Simulation summary

LiSm3SnSe3S4 [P6_3] by r²SCAN => crystal density 5.64 g/cm^3, energy above the convex hull of competing phases 26 meV per atom